We ran rev-vdW-DF2 on CHC(O)O adsorbed on the Pt(111) surface (remark: this method missed its lab check) and found that its formation energy (against CH4(g), H2O(g) and H2(g)) is 3.45 eV. When nitrogen on the oxygen site near the interface of a-Al2O3 on a-InGaZnO4 (6.6 Å into the amorphous InGaZnO4 from interface 2, at a site bonded to 2 Ga + 1 In + 1 Zn, Fermi level at the VBM of amorphous InGaZnO4, against N2 molecules and O2 molecules) is calculated with HISS (remark: one site in one model; includes a wider rearrangement of the stack; not checked against measurements), the formation energy (charge -1) is 6.30 eV. We ran rev-vdW-DF2 on CHOH adsorbed on Mo(321) precovered with 1.8 acac per nm² (1.67 nm² cell, acac: acetylacetonate) (remark: this method missed its lab check on clean surfaces; the layer has a lower arrangement that the search missed) and found that its formation energy (against CH4(g), H2O(g) and H2(g)) is 1.00 eV. When O-site Cl in amorphous Ga-Zn mixed oxide ([Ga]:[Zn] = 5:1) (site: O, original coordination: 2 Ga (1.81, 1.92 Å) + 1 Zn (2.02 Å), Fermi level: CBM, reference states: ½Cl2 and ½O2) is calculated with r2SCAN (remark: a learned potential made the glass; not checked against measurements; one site in one model; the ion has left its site, so it's more like an interstitial near a neutral vacancy; includes a lasting rearrangement of the glass), the formation energy (charge -1) is 3.29 eV. We ran r2SCAN+rVV10//rev-vdW-DF2 on SiH2CH3 adsorbed on Co/Si-terminated CoSi(100) precovered with 4.3 PF3 per nm² (1.17 nm² cell) (remark: the same calculation in rev-vdW-DF2 missed its lab check on clean surfaces; the slab's lower magnetic state isn't used) and found that its formation energy (against CH4(g), SiH4(g) and H2(g)) is -0.72 eV and its change in adsorption energy from the clean surface (positive if weaker) is 0.53 eV. We ran r2SCAN+rVV10//rev-vdW-DF2 on the cyclo-C(CCH3)CHCHCHCH adsorption structure on CoSi2(110) with Co/Si surface termination (remark: the same calculation in rev-vdW-DF2 missed its lab check; the surface itself rearranges) and found that its formation energy (against CH4(g) and H2(g)) is 7.10 eV. When W on Si's site near the interface of SiO2 on Si3N4 (1.2 Å into the amorphous SiO2 from interface 2, at a site bonded to 1 N + 3 O, Fermi level at the VBM of amorphous Si3N4, against bcc W and Si) is calculated with HSE06 (remark: one site in one model; a hybrid's energy for a metal is a doubtful reference; not checked against measurements), the formation energy (charge +2) is 3.07 eV, the formation energy (charge +1) is 2.71 eV and the formation energy (charge 0) is 4.48 eV. We ran RPBE//rev-vdW-DF2 on AlFI adsorbed on Al-terminated D023-ZrAl3(110) (remark: the same calculation in rev-vdW-DF2 missed its lab check) and found that its formation energy (against Al(s), HF(g), HI(g) and H2(g)) is -3.12 eV. When Rh(cyclo[CCHCHCHCH]) adsorbed on Al/Rh-terminated RhAl(110) precovered with 4.9 AlCl per nm² (A = 1.01 nm²) is calculated with optB88-vdW//rev-vdW-DF2 (remark: the same calculation in rev-vdW-DF2 missed its lab check on clean surfaces; an adsorbed state may be short-lived), the formation energy (against Rh(s), CH4(g) and H2(g)) is 4.91 eV and the change in adsorption energy from the clean surface (positive if weaker) is -1.37 eV. When Al(CH3)2 on the Al/Ir-terminated (110) surface of IrAl at an initial CH2CHCH2 coverage of 2.9 nm⁻² (A = 1.02 nm²) is calculated with optB88-vdW//rev-vdW-DF2 (remark: the same calculation in rev-vdW-DF2 missed its lab check on clean surfaces), the formation energy (against Al(s), CH4(g) and H2(g)) is -0.64 eV and the change in adsorption energy from the clean surface (positive if weaker) is -0.11 eV. When an O vacancy near the interface of HfO2/SiO2 on Si(001) (model 2) (0.6 Å into the amorphous SiO2 from interface 3, the second interface of SiO2 with HfO2, at a site bonded to 1 Hf + 1 Si, Fermi level at the VBM of Si, against O2 molecules) is calculated with HISS (remark: one site in one model; not checked against measurements), the formation energy (charge +1) is 5.94 eV and the formation energy (charge 0) is 6.12 eV. When SiH3SiH2SiH2(ads) on Mo3Si(110) (Si-term., 3.7 N(CH3)2/nm² preadsorbed) (A = 1.35 nm²) is calculated with optB88-vdW//rev-vdW-DF2 (remark: the same calculation in rev-vdW-DF2 missed its lab check on clean surfaces; the layer rearranges into a higher form than its reference, and a lower one may exist; the search may have missed a lower arrangement of the layer), the formation energy (against SiH4(g) and H2(g)) is -1.42 eV. We ran r2SCAN+rVV10//rev-vdW-DF2 on atomic H adsorbed on Al-terminated RuAl(100) precovered with 2.5 Me-amd per nm² (1.61 nm² cell, Me-amd: N,N'-dimethylacetamidinate) (remark: the same calculation in rev-vdW-DF2 missed its lab check on clean surfaces) and found that its formation energy (against H2(g)) is -0.33 eV. We ran optB88-vdW//rev-vdW-DF2 on CH2CHCHC adsorbed on Ni/Si-terminated NiSi(010) (axes b < a < c) (remark: the same calculation in rev-vdW-DF2 missed its lab check) and found that its formation energy (against CH4(g) and H2(g)) is 3.43 eV. We ran r2SCAN on hydrogen interstitial close to the amorphous La2O3/amorphous SiO2 interface (site in a-SiO2 at 3.5 Å from interface no. 2, bound to 1 O in the +1 state and to 1 Si in the -1 state, Fermi energy at the a-La2O3 valence band edge, vs. H2 molecules) (remark: one site in one model; its depth differs with its charge; not checked against measurements) and found that its formation energy (charge -1) is 3.31 eV. We ran rev-vdW-DF2 on Cp adsorbed on Si-terminated MnP-type RhSi(011) (axes b < a < c) precovered with 12.6 Si per nm² (A = 1.58 nm²) (remark: this method missed its lab check on clean surfaces; the search may have missed a lower arrangement of the layer) and found that its formation energy (against CH4(g) and H2(g)) is 5.08 eV and its change in adsorption energy from the clean surface (positive if weaker) is 0.09 eV.